DFT results

Within r2SCAN molecular dynamics, the recoil ejection of H from the surface of amorphous Al2O3 bearing OH, in a rearranged configuration (kick along the outward normal to the H atom, which has 1 H-O bond to the surface and is outermost, 1.11 nm² cell at 0 K, one trajectory after a recoil of 6.896 eV) (remark: a learned potential made the glass) is found to have a force pulling the H back (at 1.53 fs) of 4.92 eV/Å, a force pulling the H back (at 3.38 fs) of 5.07 eV/Å, a force pulling the H back (at 6.3 fs) of 2.28 eV/Å, a force pulling the H back (at 11.68 fs) of 0.40 eV/Å and a force pulling the H back (at 19.29 fs) of 0.06 eV/Å.
The recoil ejection of H from the surface of Ge(100)-(2×1) with one SH–H pair on every dimer, SH all on the same side of the row (kick along the outward normal to the H atom, which has 1 H-Ge bond to the surface and lies 0.89 Å below the highest atom, 1.28 nm² cell at 0 K, one trajectory after a recoil of 3.314 eV) was studied in r2SCAN molecular dynamics, where its force pulling the H back (at 2.26 fs) equals 2.69 eV/Å, its force pulling the H back (at 5.28 fs) equals 2.18 eV/Å, its force pulling the H back (at 9.8 fs) equals 0.69 eV/Å and its force pulling the H back (at 16.14 fs) equals 0.28 eV/Å.